DFT results

formula	space group	lab value	theory	remark	energy of formation [eV/atom]
cubic Sc2ZnO4	No. 227	-	LDA	-	-3.29
hexagonal NbTa2N3	No. 190	-	vdW-DF	doubtful: it includes the strain energy of another functional's geometry	-1.33
PtNi3Si4	Pm	-	PBE	doubtful: it includes the strain energy of another functional's geometry	-0.53
monoclinic Al4GaInN6	No. 8	-	PBEsol	-	-1.08
monoclinic Ga2Sb2PAs3	No. 8	-	PBEsol+D3(BJ)	doubtful: it includes the strain energy of another functional's geometry	-0.03
MgI2	P4/mmm	MgI2 (P-3m1): formation enthalpy -367 kJ/mol (298 K)	LDA	doubtful: it includes the strain energy of another functional's geometry	-0.92
rhombohedral Ga2SeTe2	No. 166	-	PBE+D3(BJ)	-	-0.23
AlCl3	Cmcm	AlCl3 (C2/m): formation enthalpy -706 kJ/mol, or -1.83 eV/atom (298 K)	PBE+D3(BJ)	doubtful: it includes the strain energy of another functional's geometry	-1.50
tetragonal PbZrCa2O6	No. 123	-	PBE	-	-2.31
VTi3Si2Ge2	Pm	-	PET-OMAD-S (machine-learned potential)	-	-0.66
trigonal Sn4S3SeTe4	No. 156	-	rev-vdW-DF2	-	-0.22
monoclinic hafnia	No. 12	HfO2 (phase not stated): formation enthalpy -1113.7 kJ/mol	PBEsol	-	-3.60
monoclinic HfSiN2O	No. 8	-	SCAN	doubtful: it includes the strain energy of another functional's geometry	-2.04
tetragonal Zn2BaPAs	No. 99	-	PBEsol	-	-0.55
monoclinic SnCd3In2O8	No. 8	-	r2SCAN	-	-1.52
cubic CsSe2O6	No. 227	-	r2SCAN	-	-0.73
tetragonal MoCr3O12	No. 99	-	r2SCAN	-	-1.59
InGa2B2P5	I-4m2	-	PBE+D3(BJ)	-	-0.14
tetragonal TiZrN2	No. 123	-	WC	doubtful: it includes the strain energy of another functional's geometry	-1.86
tetragonal Zr3HfO8	No. 121	-	r2SCAN	doubtful: it includes the strain energy of another functional's geometry	-3.80
monoclinic As2P5I3	No. 8	-	PBE+D3(BJ)	-	0.01
rhombohedral Ti3Hf2N5	No. 166	-	PBEsol	-	-1.94
NbCoNi2Al2	Amm2	-	MACE-MPA-0 (machine-learned potential)	doubtful: it relaxed to a cell whose proportions differ from the given one's by over 8%	-0.38
rhombohedral Al2Cu3Ru3	No. 166	-	SevenNet-l3i5 (machine-learned potential)	-	-0.12
rock-salt titanium mononitride	-	formation enthalpy -338.1 kJ/mol (cubic, 298 K)	BLYP	-	-1.68
hexagonal Ga2SeS	No. 187	-	r²SCAN+D4	-	-0.75
cubic magnesium arsenide	No. 224	Mg3As2 (cubic, Ia-3): formation enthalpy -421 kJ/mol	r2SCAN	-	-0.62
rhombohedral Ge2Si3C5	No. 160	-	PBE	-	0.05
hexagonal Ca2PBr	No. 187	-	revTPSS	-	-1.43
NbVN2	P4/mmm	-	MACE-MPA-0 (machine-learned potential)	-	-0.93
rutile-type tungsten dioxide	-	WO2 (P21/c): formation enthalpy -570 kJ/mol (298 K)	PBEsol	doubtful: it includes the strain energy of another functional's geometry	-1.94
tetragonal Ru2CaBaO6	No. 121	-	PBEsol	doubtful: it includes the strain energy of another functional's geometry	-1.96